Simulation summary

CaLaAgTe2Se (space group Cmcm) / hybrid DFT (HSE06) / theoretical energy band gap: 1.46 eV
VFe4Ir (space group C2/m) / DFT (r2SCAN) / theoretical energy band gap: 0.00 eV
Mg2ScUN4 (space group P2/m) / hybrid DFT (HSE06) / theoretical energy band gap: 2.65 eV
BiAlIrO6 (space group P-31c) / hybrid DFT (HSE06) / theoretical energy band gap: 0.64 eV